Calculated properties

formula; symmetry; system; method; remark; lowest optical phonon frequency at Γ (imaginary shown as negative) [cm-1]
hcp Ru; -; +2.25% biaxial strain in the (0001) plane, other dimensions held; GFN1-xTB (tight binding); -; 146.1
TiSe₂; -; 2D sheet, +3% biaxial strain in its plane; GFN1-xTB (tight binding); -; 139.5
Zn₂CdTe₃; I-4m2, No. 119; -; Stillinger-Weber (force field); -; 60.83
Ni₅PtFe₂; Pmmm, No. 47; -; EAM (force field); -; 111.5
CdZnSSe; R3m; +1% biaxial strain in the (0001) plane, other dimensions held; DFT-PBEsol; -; 47.26
PbSn₂Si₅; Cmm2, No. 35; -; PET-OMat-S (machine-learned potential); -; 45.06
AlIr₂Mg; Fm-3m, No. 225; -; PET-OMat-S (machine-learned potential); -; 140.9
Sn₂Ag₃Ni₃; R3m, No. 160; -; MACE-MPA-0 (machine-learned potential); -; 31.28
ZnPbS₂; P3m1, No. 156; -; PET-MAD-S 1.6 (machine-learned potential); doubtful: it relaxed to a cell whose proportions differ from the given one's by over 8%; -27.31
CaGeCS; Pmm2; -; DFT-PBE; -; 88.66
Mg₂SiO₄; P-3m1, No. 164; -1.5% biaxial strain in the (10-10) plane; PET-OMat-S+D3(BJ) (machine-learned potential); -; 145.2
TiWO₄; Cmmm, No. 65; -; DFT-PBE; -; 139.1
AlRu₂Ti; P4/mmm, No. 123; +2% uniaxial strain along [001]; DFT-PBEsol; -; 156.2
Sn₂GeSi; P-4m2, No. 115; +0.5% biaxial strain in the (001) plane; PBE+D3(BJ); -; 53.26
B₃P₂As; I-4m2, No. 119; +1% uniaxial strain along [100]; GFN1-xTB (tight binding); -; 190.9
WZ GaAs; -; at 2 GPa; DFT-PBEsol; -; 53.00
Pb3LaTa3O12; R3m; -; SevenNet-0 (machine-learned potential); -; -159.9
PbGeP₂; I-42d, No. 122; -; DFT-PBE; -; 48.00
FeNi₂Co; I-4m2, No. 119; -; PET-OMat-S (machine-learned potential); -; 196.0
Lu2YN3; Immm; -; DFT-PBE; -; 107.8
Al₂Sc₃N₅; C2/m, No. 12; -; PET-OMAD-S (machine-learned potential); -; 187.6
TiAl3-type Ga₃Ta; -; +2% biaxial strain in the (001) plane; PET-OMAD-S (machine-learned potential); -; 74.46
Cu₇InO₄; C2/m, No. 12; -2% biaxial strain in the (001) plane; MACE-MPA-0 (machine-learned potential); -; 35.29
Ti₂HfBa₃O₉; P4/mmm, No. 123; -; MACE-MPA-0 (machine-learned potential); -; -276.9
Ti₂CoP₂Cl₂; Cm, No. 8; -; PET-OMat-S (machine-learned potential); -; 120.0
BeCd4Zn3O8; Pm; -; MACE-MPA-0+D3(BJ) (machine-learned potential); -; -206.5
NiFe₂Co; Pmm2, No. 25; -; MACE-MPA-0 (machine-learned potential); -; 128.2
GaInN₂; P3m1, No. 156; -; BLYP; -; 107.1
KI; P6₃/mmc, No. 194; at 2 GPa; MACE-MPA-0 (machine-learned potential); -; 54.72
Al₂InAs₃; P3m1, No. 156; -; DFT (LDA); -; 47.40
GaS; R-3m, No. 166; -2% uniaxial strain along [1-100]; DFT (LDA); -; 72.37
HfTa3C2N2; P3m1; -; SevenNet-l3i5 (machine-learned potential); -; 51.13